Computed values

HSE06 predicts that Si3GeC6 (Cm) (-1.2% uniaxial strain along [100]) has a strong-absorption onset (α = 10 μm⁻¹) of 4.276 eV, a R(589 nm) of 22.07 %, a real part of the complex refractive index at 589 nm of 2.772, an imaginary part of the refractive index at 589 nm of 0.008, a real part of the complex refractive index at 193 nm of 3.619 and an imaginary part of the refractive index at 193 nm of 1.039.

LDA gives PbCd2SnSe4 (Pmmm) an average DOS within approximately ±0.2 eV of the Fermi level of 0.175 states/eV per atom.

rVV10 predicts that CdAuF5 (P-1) (at the lattice parameters of CaAuF5) has an orientationally averaged effective hole mass (harmonic average) of 2.255 mₑ.

r²SCAN+D3(BJ) gives InB3N2As2 (Pmm2) (remark: doubtful) an orientationally averaged effective hole mass (harmonic average) of 0.392 mₑ.